Q: What does r²SCAN give for AgInS2 (silver indium sulfide) [R-3m]?
A: The temperature derivative of the energy gap at room temperature is 0.15 meV/K, the zero-point renormalization of the band gap is -40 meV, the band gap renormalization at room temperature is 1 meV, the change in band gap from 0 to 300 K is 41 meV and the Tr(ε∞)/3 is 9.50.

Task: estimate the r2SCAN + SOC result for CsCl-type ScRh (remark: The undoped crystal's own electrons and holes change the coefficient by 10 μV/K or more up to 10²¹ per cm³ at 300 K, up to 10²¹ at 600 K and up to 10²¹ at 900 K, and the second set's often at heavier doping and lower temperature too. Those values, of which some even have their sign reversed, hang on the overlap, and on giving electrons and holes the same relaxation time).
Answer: intrinsic carrier concentration at room temperature 2.3e+21 cm^-3, intrinsic carrier concentration at 600 K 2.4e+21 cm^-3 and intrinsic carrier concentration at 900 K 2.5e+21 cm^-3